Simulation summary

Within LDA, GaN (wurtzite), Mg content 16.7% and Nb content 8.33% of cation sites (stress-free, one quasi-random Ga36Mg8Nb4N48 cell) (remark: the same calculation in r2SCAN+rVV10 missed its lab check) is found to have an ε_∞ perpendicular to c of 6.02 and an ε_∞ parallel to c of 6.21.
GaN (wurtzite), Zn content 8.33% and Ge content 8.33% of cation sites (stress-free, one quasi-random Ga40Zn4Ge4N48 cell) was studied in HSE06 (remark: the same calculation in r2SCAN+rVV10 missed its lab check), where its ε_∞ perpendicular to c equals 5.15 and its ε_∞ parallel to c equals 5.31.
Within r2SCAN, AlN (wurtzite), Sr content 12.5% and Ge content 12.5% of cation sites (stress-free, one quasi-random Al36Sr6Ge6N48 cell) (remark: the same calculation in r2SCAN+rVV10 missed its lab check) is found to have an ε_∞ perpendicular to c of 4.73 and an ε_∞ parallel to c of 4.81.
AlN (wurtzite), Sr content 25% and Zr content 25% of cation sites (stress-free, one quasi-random Al24Sr12Zr12N48 cell) was studied in HSE06 (remark: the same calculation in r2SCAN+rVV10 missed its lab check), where its ε_∞ perpendicular to c equals 5.25 and its ε_∞ parallel to c equals 5.34.
wurtzite-type GaN with yttrium substituted on 8.33% of the cation sites ((0001) film at +2% biaxial strain, one quasi-random Ga44Y4N48 cell) was studied in r2SCAN (remark: the same calculation in r2SCAN+rVV10 missed its lab check), where its ε_∞ perpendicular to c equals 5.74 and its ε_∞ parallel to c equals 5.75.